Simulation summary

According to r2SCAN, ThRhP (space group P63/mmc, No. 194) has an Im ε_inter at ħω = 3 eV of 18 and an Im ε_inter at ħω = 5 eV of 11.
According to r2SCAN+U, Fe5O2F8 (space group P21, No. 4) has a net magnetic moment μ of 0.00 Bohr magnetons per atom.
At the r2SCAN+rVV10 level, Sr4ZnGa (space group P4/mmm, No. 123) shows a heat of formation of -0.22 eV per atom.
According to r2SCAN, Lu5Co4Ge10 (space group P4/mbm) has an orbital-resolved DOS at EF for Lu 5d (eV⁻¹ per Lu atom) of 0.42, an orbital-resolved DOS at EF for Lu 4f (eV⁻¹ per Lu atom) of 0.004, an orbital-resolved DOS at EF for Co 3d (eV⁻¹ per Co atom) of 0.78, an orbital-resolved DOS at EF for Ge 4s (eV⁻¹ per Ge atom) of 0.035 and an orbital-resolved DOS at EF for Ge 4p (eV⁻¹ per Ge atom) of 0.22.
According to r2SCAN+rVV10, Ag2HgSiSe3S (space group Cm, No. 8) has a size of the S NMR quadrupolar coupling CQ of 16.3 MHz and a max. NQR freq. (S) of 8.32 MHz.
According to r2SCAN, LaAg4Ga8 (space group I4/mmm, No. 139) has an optical absorption per unit volume of a small spherical particle in water between 400 and 700 nm of 11 μm²/μm³ and an optical absorption per unit volume of a small spherical particle in water between 700 and 1350 nm of 2.6 μm²/μm³.
At the r2SCAN level, Y2Cu4ZnSi3 (space group P-4m2) shows a real permittivity ε′ at 633 nm of -1.1 and an imaginary part of the dielectric function at 633 nm of 13.
According to r2SCAN, MgPt6In (space group P4/mmm, No. 123) has a bulk modulus B0 of 213 GPa.
At the r2SCAN+rVV10 level, K2AuSb (space group Cmcm, No. 63) shows a heat of formation of -0.58 eV per atom.
According to r2SCAN, K3Yb(SO4)3 (space group Cc, No. 9) has a bulk-to-shear modulus ratio of 1.83, a longitudinal sound velocity vL of 4.24 km/s, a transverse wave speed cT of 2.38 km/s, a vm of 2.65 km/s, a Debye temperature of 319 K and a lower limit of lattice thermal conductivity of 0.82 W/m-K.
At the r2SCAN level, Pt2Ga2Al (space group P-3m1, No. 164) shows an interband ε2 averaged over 800–2500 nm of 13.
At the r2SCAN level, Y6PtS5 (space group C2/m, No. 12) shows a real permittivity ε′ at 633 nm of -5.9 and an imaginary part of the dielectric function at 633 nm of 11.
According to r2SCAN, VWMo (space group Amm2) has an electron occupation of the 3d subshell per vanadium atom of 3.9, a vanadium 3d band centre (filled states only, Fermi level at zero) of -1.62 eV, an electron occupation of the 5d subshell per tungsten atom of 5.0, a tungsten 5d band centre (filled states only, Fermi level at zero) of -2.57 eV, an electron occupation of the 4d subshell per molybdenum atom of 5.3 and a molybdenum 4d band centre (filled states only, Fermi level at zero) of -2.54 eV.
At the r2SCAN+U level, sodium ferrate (Na2FeO4) (space group Cmcm, No. 63) shows a conduction-band effective mass along a of 3.1 m_0, an electron effective mass along b of 5.2 m_0 and a me*[001] of 30 m_0.
At the r2SCAN level, BiSc2NbO8 (space group Cmmm, No. 65) shows an electron occupation of the 4d subshell per niobium atom of 2.4, a VBM-referenced center of mass of the occupied Nb 4d partial DOS of -3.83 eV, an electron occupation of the 2p subshell per oxygen atom of 4.9 and a VBM-referenced center of mass of the occupied O 2p partial DOS of -2.32 eV.
At the r2SCAN+rVV10 level, C7H17NO2Si (space group P21, No. 4) shows a cell volume per atom of 8.5 Å³ per atom.
According to r2SCAN, Mn2Pd7Au2 (space group Imm2, No. 44) has an average QTAIM atomic volume of Mn of 10.6 Å³, an average QTAIM atomic volume of Pd of 16.6 Å³ and an average QTAIM atomic volume of Au of 18.4 Å³.
According to r2SCAN, La5Pb3P (space group P63/mcm, No. 193) has an electronic density of states N(EF) with SO coupling of 0.19 per eV per atom.
According to r2SCAN+rVV10, Y8GeTe4Se3 (space group R-3m) (remark: metallic, and in good metals electrons carry most of the heat) has a bulk-to-shear modulus ratio of 1.72, a longitudinal sound velocity vL of 4.64 km/s, a transverse wave speed cT of 2.66 km/s, a vm of 2.95 km/s, a Debye temperature of 295 K and a lower limit of lattice thermal conductivity of 0.62 W/m-K.
At the r2SCAN level, BaGaB4O8(OH)·H2O (space group P-1, No. 2) shows a C44 of 29.2 GPa, a C55 of 8.2 GPa, a C66 of 29.3 GPa, a C14 of -6.3 GPa, a C15 of -0.5 GPa and a C16 of -1.0 GPa.
According to r2SCAN, YNi3Zn2 (space group Cmmm, No. 65) has a plasma frequency of 4.32 eV, a root mean square (RMS) electron velocity on the Fermi surface of 3.71 ×10⁵ m/s, a ρ0 × λ of 11.0 ×10⁻¹⁶ Ω m², a minimum plasma frequency of 3.76 eV, a maximum plasma energy ħω_p of 5.25 eV and a ρ0λ along the best axis of 7.76 ×10⁻¹⁶ Ω m².
At the r2SCAN+U level, Eu2NiO4 (space group I4/mmm) shows a europium site moment of 6.16 μB and a nickel site moment of -1.31 μB.
At the r2SCAN level, Ba5Ag2Zn5 (space group C2/m) shows a cell volume per atom of 32.8 Å³ per atom.
At the r2SCAN+U level, Zn2Fe3VO8 (space group C2/m, No. 12) shows a shortest Zn–O distance of 1.96 angstrom, a shortest V–O distance of 2.00 angstrom and a shortest Fe–O distance of 2.02 angstrom.
At the r2SCAN+rVV10 level, Rb2ZrS3 (space group Cmcm) shows a zz component of the Rb electric-field-gradient tensor in its principal axis system of -3.37 ×10²¹ V/m², a η of the EFG at Rb of 0.74, a size of the Rb NMR quadrupolar coupling CQ of 10.9 MHz, a max. NQR freq. (Rb) of 5.92 MHz, a zz component of the Zr electric-field-gradient tensor in its principal axis system of 3.71 ×10²¹ V/m² and a η of the EFG at Zr of 0.64.
At the r2SCAN level, tetragonal silver tantalate shows a me* of 0.46 m_0.
According to r2SCAN+rVV10, La6Ge2PN (space group P21/c, No. 14) has an electron occupation of the 5d subshell per lanthanum atom of 1.9, a lanthanum 5d band centre (filled states only, Fermi level at zero) of -1.91 eV, an electron occupation of the 4f subshell per lanthanum atom of 0.2, a lanthanum 4f band centre (filled states only, Fermi level at zero) of -1.65 eV, an electron occupation of the 4s subshell per germanium atom of 1.4 and a germanium 4s band centre (filled states only, Fermi level at zero) of -7.80 eV.
According to r2SCAN+rVV10, C13H11N3OS (space group P-1, No. 2) has an electron occupation of the 2p subshell per nitrogen atom of 3.1, a VBM-referenced center of mass of the occupied N 2p partial DOS of -5.81 eV, an electron occupation of the 3p subshell per sulfur atom of 4.4 and a VBM-referenced center of mass of the occupied S 3p partial DOS of -1.62 eV.
According to r2SCAN, tribarium tungstate (Ba3WO6) (space group Fm-3m, No. 225) has a shortest W–O distance of 1.92 angstrom and a shortest Ba–O distance of 2.51 angstrom.
According to r2SCAN+U, K3WCl2F6 (space group P-3m1, No. 164) has a cell volume per atom of 20.0 Å³ per atom.
At the r2SCAN level, Sr2Pd6Ge3 (space group P-62m, No. 189) shows a zz component of the Sr electric-field-gradient tensor in its principal axis system of 2.36 ×10²¹ V/m², a η of the EFG at Sr of 0.00, a size of the Sr NMR quadrupolar coupling CQ of 17.4 MHz, a max. NQR freq. (Sr) of 2.90 MHz, a zz component of the Ge electric-field-gradient tensor in its principal axis system of -4.71 ×10²¹ V/m² and a η of the EFG at Ge of 0.99.
At the r2SCAN level, yttrium scandate (YScO3) (space group R-3, No. 148) shows an electron effective mass in the ab plane of 1.7 m_0 and a me*[001] of 1.9 m_0.